orthorhombic LaLuAl2O6 in Imm2 by HSE06@PBE → calculated min. direct gap 6.429 eV
trigonal ZrSnS2Se2 in P3m1 by PBE+D3(BJ) → calculated min. direct gap 1.265 eV